| Formula | Symmetry | Case | Theory | Result |
|---|---|---|---|---|
| BeCdHgSe3 | P3m1 | - | MACE-MPA-0 (machine-learned potential) | lowest Γ-point phonon frequency excluding acoustic modes (imaginary reported as negative) 23.50 1/cm |
| Pd5Ru | C2/m, #12 | -1.6% uniaxial strain along [100] | DFT (r2SCAN) | unit cell dimension a 4.684 Å; b 8.318 Å; c-axis lattice parameter 4.741 Å; mass per unit volume 12.00 g/cc; ⟨d_NN⟩ 2.713 Å; minimum distance from Pd to its nearest neighbors 2.706 Å |